{"formula": "Mo vacancy near the amorphous SiO₂/monolayer MoS₂ interface", "case": "3.1 Å inside the 1L-MoS₂ from interface 2, site with 6 bonds to S", "xc": "HSE06+D3(BJ)", "remark": "one site in one model; the carrier is trapped on other atoms nearby; this method missed its lab check", "Fermi contact coupling of 95Mo at the atom carrying the most spin, charge state 0 [MHz]": 26.2}